Compound; Space group; Theory; Density of states within about 0.4 eV of the Fermi level [states/eV per atom]; Spin polarisation near the Fermi level [%]; Largest spin moment on one atom [μB]; Energy of mixing from TiTaO4 and VTaO4 in the I41md structure [meV/atom]
TiVTa2O8; Imm2, orthorhombic; r2SCAN+rVV10; 0.287; 87.82; 1.935; -9.114